Computed values

Compound & Space group & Theory & Result \\
\hline
Cs2SiO2(OH)2 & P-1 & HSE06 hybrid DFT & calculated direct band gap 5.64 eV \\
SrCuF4 & I4/mcm & HSE06 hybrid DFT & calculated direct band gap 5.63 eV \\
Mg2CoCr3S8 & R-3m & HSE06 hybrid DFT & calculated direct band gap 2.26 eV \\
Zn3BeTe4 & P-43m & HSE06 hybrid DFT & calculated direct band gap 2.81 eV \\
Sr3Ga4O9 & P-1 & HSE06 hybrid DFT & calculated direct band gap 4.70 eV \\
Cd3AsI3 & Pnma & HSE06 hybrid DFT & calculated direct band gap 1.92 eV \\
CsVN2 & Fd-3m & HSE06 hybrid DFT & calculated direct band gap 1.28 eV \\
Ag2ZrTeO6 & R-3 & HSE06 hybrid DFT & calculated direct band gap 3.55 eV; calculated band-gap energy (incl. SOC) 3.41 eV \\
Ba5(BO3)3Cl & C2221 & PBE0 & calculated direct band gap 6.21 eV; density ρ 4.823 g/cm³; energy above the convex hull of competing phases -11 meV atom⁻¹ \\
CaSb2F8 & C2 & HSE06 hybrid DFT & calculated direct band gap 6.19 eV \\
Sc4Al2O9 & P21/c & HSE06 hybrid DFT & calculated direct band gap 6.25 eV \\
AlPSe2S2 & P222 & HSE06 hybrid DFT & calculated direct band gap 3.13 eV; density ρ 2.28 g/cm³; energy above the convex hull of competing phases 11 meV atom⁻¹ \\